Q: What does r2SCAN+rVV10 give for atomic O adsorbed on 4H-SiC(0001), with one OH on each top Si atom (coverage 1.02 per nm²) (remark: an idealized termination; at best metastable, as a reacted form is lower in r2SCAN+rVV10)?
A: The q_ads (Bader, net) is -0.51 e, the adsorption-induced vacuum level shift is 0.48 eV and the absolute Hirshfeld spin moment of the adsorbate is 0.00 μ_B.

Q: What does r2SCAN+rVV10 give for O₂ adsorbed on α-cristobalite SiO₂(101) with 4.9 Si-CH₃ per nm² (coverage 0.61 per nm², intact) (remark: at best metastable, as a reacted form is lower in r2SCAN+rVV10)?
A: The q_ads (Bader, net) is -0.01 e, the adsorption-induced vacuum level shift is 0.01 eV and the absolute Hirshfeld spin moment of the adsorbate is 1.97 μ_B.

Task: estimate the rev-vdW-DF2 result for adsorbed SiFCH₃ on the Ni-terminated (100) surface of δ-Ni₂Si (axis convention b < a < c).
Answer: total net Bader charge summed over the adsorbate atoms 0.22 e, work function change upon adsorption at one adsorbate per 1.05 nm² -0.18 eV and highest harmonic vibrational frequency of the adsorbate 3054 cm⁻¹

Q: What does rev-vdW-DF2 give for atomic H adsorbed on Al/Ni-terminated NiAl(110) precovered with 8.5 CO per nm² (0.94 nm² cell)?
A: The total net Bader charge summed over the adsorbate atoms is -0.65 e, the adsorption-induced work function shift Δφ is -0.03 eV and the highest harmonic vibrational frequency of the adsorbate is 1304 cm⁻¹.

Q: What does rev-vdW-DF2 give for RuO(ads) on CO-precovered Ru(0001) with a CO areal density of 3.9 × 10^14 cm⁻² (1.02 nm² cell)?
A: The total net Bader charge summed over the adsorbate atoms is -0.30 e, the adsorption-induced work function shift Δφ is -0.29 eV and the highest harmonic vibrational frequency of the adsorbate is 528 cm⁻¹.

Q: What does r2SCAN+rVV10 give for atomic H adsorbed on TiN(111), with a full layer of NH in the places of the next N (coverage 1.08 per nm²) (remark: an idealized termination)?
A: The q_ads (Bader, net) is 0.38 e, the ΔWF on adsorption is -0.12 eV and the absolute Hirshfeld spin moment of the adsorbate is 0.00 μ_B.

Task: estimate the rev-vdW-DF2 result for cyclo[CH₂CH₂CH₂CHCHCH] adsorbed on Si-terminated C54-TiSi₂(111).
Answer: total net Bader charge summed over the adsorbate atoms -0.60 e, work function change upon adsorption at one adsorbate per 1.36 nm² -0.45 eV and highest harmonic vibrational frequency of the adsorbate 3045 cm⁻¹

Task: estimate the rev-vdW-DF2 result for Mo(CH₂CHCHCH₂)(CH₂CHCHCH) adsorbed on the Mo (110) facet.
Answer: total net Bader charge summed over the adsorbate atoms -2.07 e, work function change upon adsorption at one adsorbate per 1.12 nm² -1.09 eV and highest harmonic vibrational frequency of the adsorbate 3043 cm⁻¹